Simulation summary

Compound	Symmetry	Theory	Mean atomic volume [Å3/atom]
Sn2GePb7	R3m	LDA	36.7